Calculated properties

At the r²SCAN on HSE06 geometries level, a pair made of nitrogen-site carbon and aluminum-site silicon in 2H-AlN (charge +1, spin 1/2, about Cs symmetry, nucleus: N with 4 Al at 1.87 to 1.93 Å, 3.07 Å from the atom with the most spin) shows an e²Qq/h (¹⁴N) of 0.53 MHz and a local spin population from Voronoi analysis of 0.069 electrons.